Calculated properties

| crystal | symmetry | case | method | remark | result |
|---|---|---|---|---|---|
| As vacancy near the HfO₂/Ga-terminated GaAs(001) interface | - | 7.6 Å into the GaAs from interface 1, the upper cation-terminated (001) face of GaAs against HfO2, at a site bonded to 4 Ga, Fermi level at the VBM of GaAs, against grey As | HISS | one site in one model; includes a wider rearrangement of the stack; not checked against measurements | ΔE_f, charge state -2 6.63 eV |
| Ti on Si's site near the interface of pseudomorphic Si0.75Ge0.25 on Si(001) | - | 2.1 Å into the Si0.75Ge0.25 from interface 1, at a site bonded to 4 Si, Fermi level at the VBM of Si0.75Ge0.25, against hcp Ti and Si | HSE06 hybrid DFT | one site in one model; a hybrid's energy for a metal is a doubtful reference; not checked against measurements | ΔE_f, charge state 0 2.10 eV; ΔE_f, charge state -1 2.72 eV |
| CCHCHCHCCHCHCH ring adsorbed on Rh(100) | - | - | optB88-vdW//rev-vdW-DF2 | the same calculation in rev-vdW-DF2 missed its lab check | formation energy (reference species: CH₄(g), H₂(g)) 7.52 eV |
| substitutional Ga on the Si site near the interface of SiO₂ on the polar faces of GaN | - | 5.7 Å into the amorphous SiO2 from interface 2, the N face, (000-1), of GaN against SiO2, at a site bonded to 4 O, Fermi level at the VBM of GaN, against α-Ga and Si | HISS | one site in one model; a hybrid's energy for a metal is a doubtful reference; not checked against measurements | ΔE_f, charge state 0 5.98 eV; ΔE_f, charge state -1 6.91 eV |
| CN adsorbed on Al/Ir-terminated IrAl(110) precovered with 15.6 Al per nm² | - | 1.02 nm² cell | r²SCAN+rVV10//rev-vdW-DF2 | the same calculation in rev-vdW-DF2 missed its lab check on clean surfaces; the surface itself rearranges | energy of formation from CH₄(g), NH₃(g) and H₂(g) 3.06 eV; change in adsorption energy relative to the clean surface (positive = weaker binding) 0.67 eV |
| SiH₂CH₃ on I-covered, Si-terminated TiSi₂(111) (C54 phase, I coverage 5.9 nm⁻²) | - | 1.36 nm² cell | RPBE//rev-vdW-DF2 | the same calculation in rev-vdW-DF2 missed its lab check on clean surfaces; the surface itself rearranges; the layer has a lower arrangement that the search missed | energy of formation from CH₄(g), SiH₄(g) and H₂(g) 1.21 eV; change in adsorption energy relative to the clean surface (positive = weaker binding) 0.87 eV |
| Al(CH3)2Cp adsorbed on Al-terminated D023-ZrAl3(110) | - | - | optB88-vdW//rev-vdW-DF2 | the same calculation in rev-vdW-DF2 missed its lab check; some starts fell apart, so it may be short-lived | formation energy (against Al(CH3)2Cp(g)) -1.38 eV; formation energy, ΔE_form, using solid Al, CH₄ gas and H₂ gas as references 5.47 eV |
| In-for-Al substitution in the near-interface region of an a-Al₂O₃/bixbyite In₂O₃(001) stack | - | 5.7 Å into the amorphous Al2O3 from interface 1, at a site bonded to 6 O, Fermi level at the VBM of bixbyite In2O3, against tetragonal In and fcc Al | HSE06 hybrid DFT | one site in one model; a hybrid's energy for a metal is a doubtful reference; not checked against measurements | ΔE_f, charge state 0 5.17 eV |
| an O vacancy near the interface of Al2O3 on As-terminated GaAs(001) | - | 1.8 Å into the amorphous Al2O3 from interface 1, the upper As-terminated (001) face of GaAs against Al2O3, at a site bonded to 3 Al, Fermi level at the VBM of GaAs, against O2 molecules | HISS | one site in one model; not checked against measurements | ΔE_f, charge state 0 6.44 eV; ΔE_f, charge state -1 8.12 eV; ΔE_f, charge state -2 9.79 eV |
| ZrC | Fm-3m | neutral Zr vacancy | r2SCAN meta-GGA | not checked against measurements; a lower resting form isn't counted; the vacancy reconstructs | defect formation energy with the Zr chemical potential set to bulk Zr 8.25 eV |
| H_i defect in amorphous In-W oxide, cation ratio In:W = 14:1 | - | mean over sites, Fermi level at the conduction band minimum, against ½H2 | HISS | a learned potential made the glass; not checked against measurements; single trapped electrons weren't searched, and may be lower in hybrids | ΔE_f (charge +1) -0.72 eV; DFE in charge state -1 (hydride only in charge state -1) 0.89 eV |
| interstitial O atom in the vicinity of the SiO₂/Si₃N₄ interface | - | 5.8 Å into the amorphous SiO2 from interface 1, bonded to 1 O + 1 Si at charge 0, bonded to 2 Si at charge -2, Fermi level at the VBM of amorphous Si3N4, against O2 molecules | HSE06 hybrid DFT | one site in one model; the defect moves or rebonds away from this site; its depth differs with its charge; not checked against measurements | ΔE_f, charge state -2 2.57 eV |
| O_i defect in amorphous Ga-Zn oxide, cation ratio Ga:Zn = 1:5 | - | at a site where it rests at charge 0 as a peroxide ion, with O bonded to Zn at 2.02 Å, Zn at 2.03 Å, Zn at 2.10 Å, and O bonded to Zn at 1.96 Å, Zn at 2.16 Å, Fermi level at the conduction band minimum, against ½O2 | HISS | a learned potential made the glass; not checked against measurements, and a related check on crystals missed; one site in one model; a lower form exists; includes a lasting rearrangement of the glass | ΔE_f (charge -2) -2.00 eV |
| TaH(NH2)Cp2 adsorbed on N-terminated ε-TaN(10-11) | - | - | RPBE//rev-vdW-DF2 | the same calculation in rev-vdW-DF2 missed its lab check; an adsorbate's ring lies on the surface, and has nearly left its metal | E_form using solid Ta and CH₄, NH₃ and H₂ gases as references 11.02 eV |
| Ge vacancy near the SiO₂/Si₀.₇₅Ge₀.₂₅(110) interface (Si₀.₇₅Ge₀.₂₅ strained to Si) | - | 2.6 Å into the Si0.75Ge0.25 from interface 2, at a site bonded to 4 Si, Fermi level at the VBM of Si0.75Ge0.25, against Ge | HSE06 hybrid DFT | one site in one model; includes a wider rearrangement of the stack; the defect moves or rebonds away from this site; not converged with the cell's size; not checked against measurements | ΔE_f, charge state 0 3.50 eV |
| interstitial fluorine in amorphous In₂O₃ | - | at a site where it rests at charge -1 as a fluoride ion, with F bonded to In at 2.21 Å, In at 2.22 Å, In at 2.44 Å, Fermi level at the conduction band minimum, against ½F2 | HISS | a learned potential made the glass; not checked against measurements; one site in one model | ΔE_f (charge -1) -3.63 eV |